First-principles data

LuNiPb (space group P6̄2m), structure optimized with r2SCAN / LAK / product of bulk resistivity and electron mean free path for current along a, with constant mean free path: 60.6 ×10⁻¹⁶ Ω m² / ρλ along the c axis at constant λ: 10.5 ×10⁻¹⁶ Ω m² / ρλ (constant λ, from direction-averaged σ): 23.4 ×10⁻¹⁶ Ω m²
BPSG with an atomic ratio B:P:Si = 3:2:14 (modeled as Si₂₈B₆P₄O₇₅), one triplet O2 molecule, at one cell's bottleneck, in a ring of 9 Si, 2 B and 11 O atoms, centred 2.05 Å from the nearest atom of the undisturbed glass, closest contact O to B 2.48 Å, at the transition state / r2SCAN+rVV10 (remark: the glass is a bond-switching model; the search can miss sites where the gas takes an electron or reacts) / harmonic wavenumber ν̃ of the highest-frequency guest mode in a rigid glass matrix: 1620 cm^-1 / 2nd highest harmonic frequency from the guest-only partial Hessian: 280 cm^-1 / 3rd highest harmonic frequency from the guest-only partial Hessian: 220 cm^-1 / 4th highest harmonic eigenfrequency of the guest with the glass immobilised: 150 cm^-1 / 5th highest harmonic eigenfrequency of the guest with the glass immobilised: 130 cm^-1
isolated B⁰–Ar⁰ atom pair, vs. Ecm, classical scattering on the repulsive part of V(r), lowest state found / scalar-relativistic PBE0 (remark: not checked against measurements) / momentum-transfer cross section at 100 eV: 2.07 Å² / momentum-transfer cross section at 300 eV: 1.02 Å² / momentum-transfer cross section at 1000 eV: 0.393 Å² / momentum-transfer cross section at 3000 eV: 0.144 Å²
NiCl(OH₂) + Cl⁺ + 2e⁻ channel in the electron ionization of gas-phase NiCl₂(OH₂) / ωB97M-V//ωB97X-D3(BJ) (remark: not checked against measurements; the double hybrid and the other functionals disagree) / minimum energy thermochemically required for the reaction at 0 K: 16.36 eV
gaseous PdF4, name: palladium tetrafluoride / PBE0-D3(BJ)//ωB97X-D3(BJ) (remark: the singlet is spin-contaminated, so the true gap is probably about twice this) / S–T gap E_singlet − E_triplet (without ZPVE): 0.16 eV
reaction Ti(Cp)* → Ti* + (Cp)* on Si-terminated TiSi(210) (axes b < c < a) / r2SCAN+rVV10//rev-vdW-DF2 (remark: the same calculation in rev-vdW-DF2 missed its lab check; DFT didn't follow the whole path) / forward activation barrier from the adsorbed reactant: 2.04 eV
Y(C₅H₇O₂)(H₂O)₆²⁺ (aq), dodecahedral, singlet, ligand bound by 2 carbonyl O; ligand, in any protonation state: acetylacetonate / B3LYP-D4/C-PCM with 12 explicit outer waters / mean bond length from Y to the ligand's carbonyl O: 2.346 Å / average yttrium–water bond length: 2.426 angstrom / number of H-bonds donated to outer-shell waters: 11 / count of accepted hydrogen bonds from outer-sphere water: 5
N3≡Ga• dangling bond near the SiO₂/Al₀.₂₅Ga₀.₇₅N polar-face interfaces, 0.6 Å into the Al0.25Ga0.75N from interface 1, the metal face, (0001), of Al0.25Ga0.75N against SiO2, total charge 0, reaction: among the atoms of Ga• + HF, a step that breaks O-H and forms O-H / LC-ωPBE (remark: one path at one site in one model; a more direct path may be much lower; the reactants have a lower arrangement; not checked against measurements) / energy barrier from the initial state to the transition state: 1.33 eV